Computed values

Sc2HfIn3 (#123), neutral antisite Hf on the In sublattice (next to 4 Hf, 4 In and 4 Sc), 24-atom supercell, referenced to the pure elements by r²SCAN → formation energy 0.87 eV
Ba4Zn2In (#166), (10-11) face, 9.8 Å thick by HISS → electronic density of states near the Fermi level (within about 0.2 eV) 0.665 states/eV per atom